Formula & Case & Theory & Remark & Reaction barrier referenced to the separately adsorbed reactants [eV] \\
\hline
reaction Ru(CH3)Cp(CO)2* + O* → Ru(CH2)Cp(CO)2* + OH* on Ru(0001) precovered with 10.1 O per nm² & 1.59 nm² surface supercell & optB88-vdW//rev-vdW-DF2 & the same calculation in rev-vdW-DF2 missed its lab check on clean surfaces' barriers; the barrier may be too high, as the path starts above the reactants' lowest state & 1.68 \\